Computed values

Ba3Ge2B6O16 (P-1), at 600 K by r²SCAN -> cubic force at classical thermal amplitudes (% of harmonic) 19, percentage contribution of four-phonon processes to the scattering of heat-carrying phonons 34, percentage contribution of tunneling to thermal conductivity 50
monoclinic BaCo₃O₆ (C2/m), 600 K by r2SCAN+U -> frequency at 50% cumulative lattice thermal conductivity for 100 nm grains 221 1/cm, frequency at 90% cumulative lattice thermal conductivity for 100 nm grains 371 1/cm
tetragonal AgCd₂AlO₄ (I4̄2m), mobile electrons by r2SCAN + spin-orbit coupling (remark: The undoped crystal's own electrons and holes change the coefficient by 10 μV/K or more up to 10¹⁸ per cm³ at 300 K, up to 10¹⁹ at 600 K and up to 10¹⁹ at 900 K, and the second set's often at heavier doping and lower temperature too. Those values hang on the gap, and on giving electrons and holes the same relaxation time. r2SCAN usually makes a gap too narrow. HSE06 gives these bands a gap of 1.34 eV) -> thermopower at 900 K for a doping level of 1e+18 cm⁻³ -124 μV K⁻¹, thermopower at 900 K for a doping level of 1e+19 cm⁻³ -129 μV K⁻¹, thermopower at 900 K for a doping level of 1e+20 cm⁻³ -101 μV K⁻¹
rhombohedral ordered Hf₀.₇₅Ti₀.₂₅S₂ (R3̄m) by r2SCAN+rVV10 (remark: without LO-TO splitting) -> highest phonon wavenumber at q = 0 (without LO–TO splitting) 344 1/cm
Y11Nb3O24 (P1) by r²SCAN (remark: signs depend on the cell's orientation) -> d21 coefficient -0.3 pC/N, d22 coefficient 0.2 pC/N, d23 coefficient 3.2 pC/N, d24 coefficient 1.2 pC/N, d25 coefficient -4.0 pC/N, d26 coefficient -4.1 pC/N
Sc3GaO6 (Cmc21), holes by r2SCAN + spin-orbit coupling -> thermopower at 600 K for a doping level of 1e+18 cm⁻³ 710 μV K⁻¹, thermopower at 600 K for a doping level of 1e+19 cm⁻³ 512 μV K⁻¹, thermopower at 600 K for a doping level of 1e+20 cm⁻³ 318 μV K⁻¹, thermopower at 600 K for a doping level of 1e+21 cm⁻³ 159 μV K⁻¹
monoclinic LuY₁₅O₂₄ (C2) by r²SCAN -> first-neighbor distance r(Lu–O) 2.21 Å, first-neighbor distance r(Y–O) 2.24 Å
trigonal Bi₂Te (P3̄m1) by r2SCAN+rVV10 (remark: without LO-TO splitting) -> highest phonon wavenumber at q = 0 (without LO–TO splitting) 137 1/cm
Ag3Sn2Ge3P6 (I-43m) by r2SCAN + spin-orbit coupling (remark: The undoped crystal's own electrons and holes change the coefficient by 10 μV/K or more up to 10¹⁸ per cm³ at 300 K, up to 10²⁰ at 600 K and up to 10²⁰ at 900 K, and the second set's often at heavier doping and lower temperature too. Those values, of which some even have their sign reversed, hang on the gap, and on giving electrons and holes the same relaxation time. r2SCAN usually makes a gap too narrow. HSE06 gives these bands a gap of 0.49 eV) -> Seebeck coefficient S (undoped, DOS scattering, 300 K) -501 μV K⁻¹, Seebeck coefficient S (undoped, DOS scattering, 600 K) -224 μV K⁻¹, Seebeck coefficient S (undoped, DOS scattering, 900 K) -116 μV K⁻¹
AlSb (aluminium antimonide) by r2SCAN + spin-orbit coupling -> intrinsic carrier concentration n_i at T = 600 K 2.7e+14 cm⁻³, intrinsic carrier concentration n_i at T = 900 K 3.4e+16 cm⁻³
monoclinic Y₂OS₂ (P2₁/c), mobile electrons by HSE06 + spin-orbit coupling -> thermopower at 900 K for a doping level of 1e+18 cm⁻³ -790 μV K⁻¹, thermopower at 900 K for a doping level of 1e+19 cm⁻³ -592 μV K⁻¹, thermopower at 900 K for a doping level of 1e+20 cm⁻³ -393 μV K⁻¹, thermopower at 900 K for a doping level of 1e+21 cm⁻³ -193 μV K⁻¹
orthorhombic YCd₃ (Cmcm) by r²SCAN -> critical temperature T_c (Coulomb pseudopotential μ* = 0.10) 0.16 K, critical temperature T_c (Coulomb pseudopotential μ* = 0.16) 0.00 K
tetragonal Ca₂Bi (I4/mmm) by r2SCAN+rVV10 -> per-axis rms displacement of Ca atoms from equilibrium at 298 K 0.115 Å, per-axis rms displacement of Bi atoms from equilibrium at 298 K 0.101 Å
rhombohedral MgCoF₆ (R3̄), 300 K by r2SCAN+U -> median free path of the heat carriers 35 nm, median heat-carrier speed 3.3 km s⁻¹, κ-weighted median phonon relaxation time 9.1 ps
trigonal BaPdCr₂O₈ (P3̄), palladium 3d5/2 core state by HSE06 -> electron binding energy with the valence band edge E_v taken as zero 334.24 eV
orthorhombic Sr₃As₄ (Fdd2), 300 K by r2SCAN+rVV10 -> cubic force at classical thermal amplitudes (% of harmonic) 21, percentage contribution of four-phonon processes to the scattering of heat-carrying phonons 4, percentage contribution of tunneling to thermal conductivity 9
tetragonal AgCuPO₄ (I4̄) by r²SCAN -> rms displacement of O along c at 298 K 0.132 Å, O RMS displacement ⊥ c at 298 K 0.095 Å
monoclinic Ag₂PO₃F (silver fluorophosphate) (C2/c), holes in the valence band by r2SCAN + spin-orbit coupling (remark: The undoped crystal's own electrons and holes change the coefficient by 10 μV/K or more up to 10¹⁸ per cm³ at 900 K, and the second set's often at heavier doping and lower temperature too. Those values hang on the gap, and on giving electrons and holes the same relaxation time. r2SCAN usually makes a gap too narrow. HSE06 gives these bands a gap of 2.65 eV; The holes are so heavy that they may hop rather than move in bands, which the calculation assumes) -> thermopower at 300 K for a doping level of 1e+18 cm⁻³ 768 μV K⁻¹, thermopower at 300 K for a doping level of 1e+19 cm⁻³ 569 μV K⁻¹, thermopower at 300 K for a doping level of 1e+20 cm⁻³ 370 μV K⁻¹, thermopower at 300 K for a doping level of 1e+21 cm⁻³ 167 μV K⁻¹
cubic Laves phase HfCr₂ by r²SCAN -> vibrational free energy F_vib at T = 50 K 33 meV/atom, vibrational free energy F_vib at T = 100 K 30 meV/atom, vibrational free energy F_vib at T = 200 K 14 meV/atom, vibrational free energy F_vib at T = 298 K -14 meV/atom, vibrational free energy F_vib at T = 600 K -140 meV/atom, vibrational free energy F_vib at T = 1000 K -367 meV/atom
Al4B6O15 (R3) by r²SCAN -> per-axis rms displacement of Al atoms from equilibrium at 0 K 0.042 Å, per-axis rms displacement of B atoms from equilibrium at 0 K 0.051 Å, per-axis rms displacement of O atoms from equilibrium at 0 K 0.051 Å
tetragonal Ba₃Mn₂S₇ (I4/mmm) by r²SCAN -> ω_max 316 1/cm, average phonon frequency 148 1/cm, first-moment Debye temperature 283 K, max. phononic bandgap width 0 1/cm, zero-point energy correction 27.5 meV/atom, mass-specific isochoric heat capacity at 298 K 0.381 kJ/(kg K)
rhombohedral ZnAlPSe (R3m) by r²SCAN (remark: signs depend on the cell's orientation) -> SHG coefficient d33 21.4 pm/V, SHG coefficient d22 -15.0 pm/V, SHG coefficient d31 -11.8 pm/V
triclinic La₂GeO₄(CO₃) (P1̄), 300 K by r²SCAN -> κ_L ∥ a (within one 100 nm grain) 2.0 W m-1 K-1, b-axis lattice thermal conductivity of a single 100 nm grain 1.8 W m-1 K-1, grain-interior phonon thermal conductivity parallel to c at 100 nm grain size 1.7 W m-1 K-1
tetragonal Cs₄USe₅ (I4) by r2SCAN+rVV10 (remark: without LO-TO splitting) -> highest phonon wavenumber at q = 0 (without LO–TO splitting) 214 1/cm